formula  symmetry  method  result
cubic Cr$_{23}$C$_6$  Fm$\bar{3}$m  r2SCAN meta-GGA  electric field gradient (EFG) V$_{zz}$ at carbon nuclei 0.49 ×10²¹ V/m²; (V$_{xx}$ − V$_{yy}$)/V$_{zz}$ at the C site 0.32
tetragonal HgLa$_5$Te$_4$  I4/m  r2SCAN+rVV10  electric field gradient (EFG) V$_{zz}$ at tellurium nuclei 3.20 ×10²¹ V/m²; (V$_{xx}$ − V$_{yy}$)/V$_{zz}$ at the Te site 0.70
orthorhombic HgAgLiBr$_4$  Imma  r2SCAN+rVV10  electric field gradient (EFG) V$_{zz}$ at lithium nuclei 0.022 ×10²¹ V/m²; (V$_{xx}$ − V$_{yy}$)/V$_{zz}$ at the Li site 0.90; absolute value of eQV_zz/h at the lithium nucleus 0.021 MHz; highest nuclear quadrupole resonance frequency of lithium 0.012 MHz; electric field gradient (EFG) V$_{zz}$ at silver nuclei -1.48 ×10²¹ V/m²; (V$_{xx}$ − V$_{yy}$)/V$_{zz}$ at the Ag site 0.91
Co5Al  C2/m  r2SCAN meta-GGA  electric field gradient (EFG) V$_{zz}$ at aluminum nuclei 0.43 ×10²¹ V/m²; (V$_{xx}$ − V$_{yy}$)/V$_{zz}$ at the Al site 0.63; absolute value of eQV_zz/h at the aluminum nucleus 1.54 MHz; highest nuclear quadrupole resonance frequency of aluminum 0.433 MHz
Ho2NiSn6  Cmmm  r2SCAN meta-GGA  electric field gradient (EFG) V$_{zz}$ at nickel nuclei -2.39 ×10²¹ V/m²; (V$_{xx}$ − V$_{yy}$)/V$_{zz}$ at the Ni site 0.04; absolute value of eQV_zz/h at the nickel nucleus 9.35 MHz; highest nuclear quadrupole resonance frequency of nickel 4.68 MHz
cubic ZnPtY$_4$  F$\bar{4}$3m  r2SCAN meta-GGA  electric field gradient (EFG) V$_{zz}$ at zinc nuclei 1.62 ×10²¹ V/m²; (V$_{xx}$ − V$_{yy}$)/V$_{zz}$ at the Zn site 0.00; absolute value of eQV_zz/h at the zinc nucleus 4.79 MHz; highest nuclear quadrupole resonance frequency of zinc 1.44 MHz
tetragonal SnTiSc$_2$N  P4/mmm  r2SCAN meta-GGA  electric field gradient (EFG) V$_{zz}$ at scandium nuclei -6.32 ×10²¹ V/m²; (V$_{xx}$ − V$_{yy}$)/V$_{zz}$ at the Sc site 0.21; absolute value of eQV_zz/h at the scandium nucleus 33.6 MHz; highest nuclear quadrupole resonance frequency of scandium 7.17 MHz; electric field gradient (EFG) V$_{zz}$ at titanium nuclei -11.0 ×10²¹ V/m²; (V$_{xx}$ − V$_{yy}$)/V$_{zz}$ at the Ti site 0.00
Mg3FeSi2O8  P21/c  r2SCAN+U  electric field gradient (EFG) V$_{zz}$ at iron nuclei 18.5 ×10²¹ V/m²; (V$_{xx}$ − V$_{yy}$)/V$_{zz}$ at the Fe site 0.23; electric field gradient (EFG) V$_{zz}$ at silicon nuclei 1.51 ×10²¹ V/m²; (V$_{xx}$ − V$_{yy}$)/V$_{zz}$ at the Si site 0.99
tetragonal Ta$_2$S$_8$At  I422  r2SCAN+rVV10  electric field gradient (EFG) V$_{zz}$ at astatine nuclei -45.4 ×10²¹ V/m²; (V$_{xx}$ − V$_{yy}$)/V$_{zz}$ at the At site 0.00
orthorhombic GaMn$_6$LaGe$_5$  Amm2  r2SCAN meta-GGA  electric field gradient (EFG) V$_{zz}$ at lanthanum nuclei 1.71 ×10²¹ V/m²; (V$_{xx}$ − V$_{yy}$)/V$_{zz}$ at the La site 0.89; absolute value of eQV_zz/h at the lanthanum nucleus 8.50 MHz; highest nuclear quadrupole resonance frequency of lanthanum 1.67 MHz; electric field gradient (EFG) V$_{zz}$ at gallium nuclei -13.2 ×10²¹ V/m²; (V$_{xx}$ − V$_{yy}$)/V$_{zz}$ at the Ga site 0.23
C7H5N  C2/c  r2SCAN+rVV10  electric field gradient (EFG) V$_{zz}$ at nitrogen nuclei -9.40 ×10²¹ V/m²; (V$_{xx}$ − V$_{yy}$)/V$_{zz}$ at the N site 0.31; absolute value of eQV_zz/h at the nitrogen nucleus 4.65 MHz; highest nuclear quadrupole resonance frequency of nitrogen 3.84 MHz
ScMgZrTi  P4mm  r2SCAN meta-GGA  electric field gradient (EFG) V$_{zz}$ at scandium nuclei -1.24 ×10²¹ V/m²; (V$_{xx}$ − V$_{yy}$)/V$_{zz}$ at the Sc site 0.00; absolute value of eQV_zz/h at the scandium nucleus 6.58 MHz; highest nuclear quadrupole resonance frequency of scandium 1.41 MHz; electric field gradient (EFG) V$_{zz}$ at magnesium nuclei -1.23 ×10²¹ V/m²; (V$_{xx}$ − V$_{yy}$)/V$_{zz}$ at the Mg site 0.00
HfTe  Pnma  r2SCAN meta-GGA  electric field gradient (EFG) V$_{zz}$ at hafnium nuclei -6.23 ×10²¹ V/m²; (V$_{xx}$ − V$_{yy}$)/V$_{zz}$ at the Hf site 0.87; absolute value of eQV_zz/h at the hafnium nucleus 508 MHz; highest nuclear quadrupole resonance frequency of hafnium 100 MHz; electric field gradient (EFG) V$_{zz}$ at tellurium nuclei 5.86 ×10²¹ V/m²; (V$_{xx}$ − V$_{yy}$)/V$_{zz}$ at the Te site 0.61
monoclinic Au$_3$Cs$_6$ICl$_2$  C2/m  r2SCAN+rVV10  electric field gradient (EFG) V$_{zz}$ at iodine nuclei 1.63 ×10²¹ V/m²; (V$_{xx}$ − V$_{yy}$)/V$_{zz}$ at the I site 0.75; absolute value of eQV_zz/h at the iodine nucleus 27.2 MHz; highest nuclear quadrupole resonance frequency of iodine 7.50 MHz; electric field gradient (EFG) V$_{zz}$ at chlorine nuclei -0.27 ×10²¹ V/m²; (V$_{xx}$ − V$_{yy}$)/V$_{zz}$ at the Cl site 0.49
Sc2Rh5BeB2  P4/mbm  r2SCAN meta-GGA  electric field gradient (EFG) V$_{zz}$ at scandium nuclei -2.55 ×10²¹ V/m²; (V$_{xx}$ − V$_{yy}$)/V$_{zz}$ at the Sc site 0.87; absolute value of eQV_zz/h at the scandium nucleus 13.6 MHz; highest nuclear quadrupole resonance frequency of scandium 2.67 MHz; electric field gradient (EFG) V$_{zz}$ at beryllium nuclei 0.15 ×10²¹ V/m²; (V$_{xx}$ − V$_{yy}$)/V$_{zz}$ at the Be site 0.00
monoclinic InCu$_2$La$_8$  C2/m  r2SCAN meta-GGA  electric field gradient (EFG) V$_{zz}$ at copper nuclei 3.14 ×10²¹ V/m²; (V$_{xx}$ − V$_{yy}$)/V$_{zz}$ at the Cu site 0.85; absolute value of eQV_zz/h at the copper nucleus 16.7 MHz; highest nuclear quadrupole resonance frequency of copper 9.31 MHz; electric field gradient (EFG) V$_{zz}$ at indium nuclei -5.75 ×10²¹ V/m²; (V$_{xx}$ − V$_{yy}$)/V$_{zz}$ at the In site 0.08
LaAgP4O12  P21/c  r2SCAN meta-GGA  electric field gradient (EFG) V$_{zz}$ at silver nuclei 3.97 ×10²¹ V/m²; (V$_{xx}$ − V$_{yy}$)/V$_{zz}$ at the Ag site 0.35; electric field gradient (EFG) V$_{zz}$ at lanthanum nuclei 9.17 ×10²¹ V/m²; (V$_{xx}$ − V$_{yy}$)/V$_{zz}$ at the La site 0.85; absolute value of eQV_zz/h at the lanthanum nucleus 45.7 MHz; highest nuclear quadrupole resonance frequency of lanthanum 9.03 MHz
La2Zn3GaAl4  P-4m2  r2SCAN meta-GGA  electric field gradient (EFG) V$_{zz}$ at lanthanum nuclei 5.08 ×10²¹ V/m²; (V$_{xx}$ − V$_{yy}$)/V$_{zz}$ at the La site 0.53; absolute value of eQV_zz/h at the lanthanum nucleus 25.3 MHz; highest nuclear quadrupole resonance frequency of lanthanum 5.26 MHz; electric field gradient (EFG) V$_{zz}$ at gallium nuclei -5.77 ×10²¹ V/m²; (V$_{xx}$ − V$_{yy}$)/V$_{zz}$ at the Ga site 0.00
tetragonal GaZrRh$_2$  I4/mmm  r2SCAN meta-GGA  electric field gradient (EFG) V$_{zz}$ at gallium nuclei -0.11 ×10²¹ V/m²; (V$_{xx}$ − V$_{yy}$)/V$_{zz}$ at the Ga site 0.00; absolute value of eQV_zz/h at the gallium nucleus 0.436 MHz; highest nuclear quadrupole resonance frequency of gallium 0.218 MHz
orthorhombic TlCs$_2$GeCl$_5$  Cmc2$_1$  r2SCAN+rVV10  electric field gradient (EFG) V$_{zz}$ at thallium nuclei 10.4 ×10²¹ V/m²; (V$_{xx}$ − V$_{yy}$)/V$_{zz}$ at the Tl site 0.20; electric field gradient (EFG) V$_{zz}$ at germanium nuclei -8.23 ×10²¹ V/m²; (V$_{xx}$ − V$_{yy}$)/V$_{zz}$ at the Ge site 0.12; absolute value of eQV_zz/h at the germanium nucleus 39.0 MHz; highest nuclear quadrupole resonance frequency of germanium 6.49 MHz
Mn2Co2Ir2AlSi  P-4m2  r2SCAN meta-GGA  electric field gradient (EFG) V$_{zz}$ at cobalt nuclei -0.84 ×10²¹ V/m²; (V$_{xx}$ − V$_{yy}$)/V$_{zz}$ at the Co site 0.96; absolute value of eQV_zz/h at the cobalt nucleus 8.53 MHz; highest nuclear quadrupole resonance frequency of cobalt 1.65 MHz; electric field gradient (EFG) V$_{zz}$ at aluminum nuclei -0.13 ×10²¹ V/m²; (V$_{xx}$ − V$_{yy}$)/V$_{zz}$ at the Al site 0.00
monoclinic ZnTlRbI$_4$  P2$_1$/m  r2SCAN+rVV10  electric field gradient (EFG) V$_{zz}$ at zinc nuclei -0.83 ×10²¹ V/m²; (V$_{xx}$ − V$_{yy}$)/V$_{zz}$ at the Zn site 0.48; absolute value of eQV_zz/h at the zinc nucleus 2.45 MHz; highest nuclear quadrupole resonance frequency of zinc 0.706 MHz
orthorhombic Ir$_2$PdMgO$_6$  Cmmm  r2SCAN meta-GGA  electric field gradient (EFG) V$_{zz}$ at magnesium nuclei 2.11 ×10²¹ V/m²; (V$_{xx}$ − V$_{yy}$)/V$_{zz}$ at the Mg site 0.15; absolute value of eQV_zz/h at the magnesium nucleus 10.2 MHz; highest nuclear quadrupole resonance frequency of magnesium 3.04 MHz
GaAlP2  R3m  r2SCAN meta-GGA  electric field gradient (EFG) V$_{zz}$ at gallium nuclei 0.194 ×10²¹ V/m²; (V$_{xx}$ − V$_{yy}$)/V$_{zz}$ at the Ga site 0.00; absolute value of eQV_zz/h at the gallium nucleus 0.804 MHz; highest nuclear quadrupole resonance frequency of gallium 0.402 MHz; electric field gradient (EFG) V$_{zz}$ at aluminum nuclei 0.00 ×10²¹ V/m²